DFT results

- (3-aminopropyl)triethoxysilane adsorbed on amorphous SiO2 with 4.1 Si-CH3 per nm², coverage 0.69 per nm², intact: RPBE-D3//r2SCAN+rVV10 (remark: not checked against measurements; one small patch, and a learned potential made the glass) binding energy to the surface (negative if bound) -0.90 eV
- the reaction Ta(NH)F* → Ta(NH)* + F* on N-terminated ε-TaN(10-11): optB88-vdW//rev-vdW-DF2 (remark: the same calculation in rev-vdW-DF2 missed its lab check) activation energy from the adsorbed reactant 0.97 eV
- single Ru adatom on Ta(110) with Al in a quarter of its top layer: transition-state theory on r2SCAN+rVV10 (remark: not checked against measurements; the added element's arrangement is assumed; the prefactor is assumed, and may be tenfold off) per-path rate constant for adatom exchange with a surface atom at 25 °C 5e-11 s⁻¹, per-path rate constant for adatom exchange with a surface atom at 100 °C 1.9e-06 s⁻¹, per-path rate constant for adatom exchange with a surface atom at 250 °C 0.33 s⁻¹, per-path rate constant for adatom exchange with a surface atom at 400 °C 260 s⁻¹
- Mo(NH)(PF3) adsorbed on the Mo/N-terminated (001) surface of β-Mo2N: RPBE//rev-vdW-DF2 (remark: the same calculation in rev-vdW-DF2 missed its lab check; some starts fell apart, so it may be short-lived) E_form (ref. Mo(s), HF(g), PH3(g), NH3(g), H2(g)) -0.47 eV
- isolated Ir adatom on Cl-covered Si(111) (Cl bound 1:1 to the top-layer Si atoms): transition-state theory on HSE06//r2SCAN+rVV10 with r2SCAN+rVV10's prefactor (remark: the same calculation in r2SCAN+rVV10 missed its lab check on barriers; it lies within the top layers, so is no ordinary adatom; the saddle lies beneath the surface; may depend on the cell and k-mesh) single-path hopping rate in the most favorable direction at 25 °C 99000 s⁻¹, single-path hopping rate in the most favorable direction at 100 °C 3e+06 s⁻¹, single-path hopping rate in the most favorable direction at 250 °C 1.4e+08 s⁻¹, single-path hopping rate in the most favorable direction at 400 °C 1.2e+09 s⁻¹
- RhCl adsorbed on the Rh(111) surface precovered with 7.9 × 10^14 O atoms/cm², supercell area of 1.01 nm²: r2SCAN+rVV10//rev-vdW-DF2 (remark: the same calculation in rev-vdW-DF2 missed its lab check on clean surfaces; the layer rearranges into a higher form than its reference, and a lower one may exist; the search may have missed a lower arrangement of the layer; the slab's lower magnetic state isn't used) formation energy E_f with respect to solid rhodium and gaseous HCl and H2 0.87 eV, shift in adsorption energy vs. the clean surface (positive if weaker) 0.76 eV
- glassy InGaZnO4, Zn atom (bonded to 4 O; 2.94 Å from the defect) at an O vacancy holding two H (charge 0; as two H on metals; the missing O was bonded to 3 In and 1 Zn; nearest metals In at 2.1 Å, In at 2.3 Å, Zn at 2.3 Å, In at 2.4 Å and Zn at 2.9 Å): HSE06 on r2SCAN geometries (remark: such values missed their lab check; a learned potential made the glass; includes a lasting rearrangement of the glass) C_Q (e²qQ/h) of ⁶⁷Zn 16.8 MHz
- reaction Ru(C6H6)(chd)* → Ru(cyclo[CCHCHCHCHCH])(chd)* + H* on Ru(10-15), chd: 1,3-cyclohexadiene: RPBE//rev-vdW-DF2 activation energy from the adsorbed reactant 0.28 eV, apparent activation barrier, referenced to the gas-phase reactant -0.75 eV
- clean InP(110) surface after uptake of 4.1 Cl atoms/nm², removal of one surface atom as InCl(g), 1.47 nm² supercell: r2SCAN+rVV10 (remark: not checked against measurements; a rebuilt layer, which a real surface needn't reach; an upper bound) removal energy of the most easily removed site found, with surface species providing any ligands 2.62 eV
- BH3* + Cl* → BH2* + HCl* on Mo(110): optB88-vdW//rev-vdW-DF2 (remark: not checked against measurements) energy of reaction with all species adsorbed separately 2.30 eV
- gas-phase dissociative ionization e⁻ + C6H5Br → C6H4Br (SMILES Brc1[c]cccc1) + H⁺ + 2 e⁻, parent molecule: bromobenzene: B2GP-PLYP-D3(BJ)//ωB97X-D3(BJ) (remark: this method's mean absolute error is over its lab check's limit) 0 K thermochemical threshold energy 18.42 eV
- gas-phase dissociation AlH2(vinyl) → AlH2 + C2H3: ωB97M-V//ωB97X-D3(BJ) (remark: not checked against measurements) bond dissociation energy at 0 K 3.97 eV